When an O atom (neighbours Ga at 2.01 Å (which has 5 O), In at 2.11 Å (5 O), In at 2.17 Å (6 O); 2.05 Å from the defect) at an O vacancy (charge +2; the missing O was bonded to 3 In and 1 Ga; nearest metals In at 2.0 Å, In at 2.2 Å, Ga at 2.8 Å, In at 2.8 Å and In at 3.5 Å) in amorphous InGaZnO4 (cooled at 270 K/ps) is calculated with LAK on r2SCAN geometries (remark: such values missed their lab check; a learned potential made the glass; the structure isn't a minimum in HSE06; includes a lasting rearrangement of the glass), the ¹⁷O quadrupolar coupling constant C_Q is 6.80 MHz and the quadrupolar asymmetry parameter ηQ is 0.11.
We ran rev-vdW-DF2//r2SCAN+rVV10 on the ligand transfer O* + TiF4 → O-TiF3* + F*, which hands F to a top Si atom (originally bonded to 4 O) on a-SiO2 with 1.4 free OH/nm² (simulation cell with a 1.45 nm² cross-section parallel to the surface) (remark: not checked against measurements; a higher saddle may lie on the way; one patch of a glass that a learned potential made; the barrier may be largely the molecule's release from another site; the site is in a strained three-membered ring; the surface is metastable, as it has a lower form) and found that its Ea from the adsorbed state is 0.72 eV, its transition-state energy vs. reactants at infinite separation is -0.03 eV and its activation energy of the reverse reaction is 1.58 eV.